Calculated properties

Crystal	Space group	Method	D(E) averaged from about 0.2 eV below to about 0.2 eV above E_F [states/eV per atom]
GaP3	R-3m	HSE06	0.087